First-principles data

Compound & Space group & Method & Result \\
\hline
ErMgPd & P-62m & r²SCAN & mass density 7.86 g/cm^3; E_hull (compound itself excluded from the hull) -13 meV atom⁻¹; DOS(EF) 0.75 per eV per atom \\
Sn2GeS3 & Pnma & r2SCAN+rVV10 & mass density 4.80 g/cm^3; E_hull (compound itself excluded from the hull) 20 meV atom⁻¹ \\
Pt₃Re & R3̄m, no. 166 & r2SCAN+rVV10 & mass density 21.49 g/cm^3; E_hull (compound itself excluded from the hull) 56 meV atom⁻¹; atomization energy per atom 6.68 eV/atom; DOS(EF) 1.02 per eV per atom \\
Pd4CuAg & P-3m1 & r2SCAN-L & mass density 10.93 g/cm^3; DOS(EF) 1.21 per eV per atom \\
AlReSi₃W & Amm2, no. 38 & r²SCAN & mass density 9.91 g/cm^3; E_hull (compound itself excluded from the hull) 41 meV atom⁻¹; atomization energy per atom 5.89 eV/atom; DOS(EF) 0.06 per eV per atom \\
HfN₄Ti₃ & Pm3̄m, no. 221 & r²SCAN & mass density 7.76 g/cm^3; E_hull (compound itself excluded from the hull) 38 meV atom⁻¹; atomization energy per atom 6.86 eV/atom; DOS(EF) 0.41 per eV per atom \\
potassium dimolybdate & C2/m, no. 12 & r²SCAN & mass density 2.86 g/cm^3; E_hull (compound itself excluded from the hull) 32 meV atom⁻¹; atomization energy per atom 5.20 eV/atom \\
Ba₂HfS₅ & P2, no. 3 & r²SCAN & mass density 4.63 g/cm^3; E_hull (compound itself excluded from the hull) 56 meV atom⁻¹; atomization energy per atom 5.06 eV/atom \\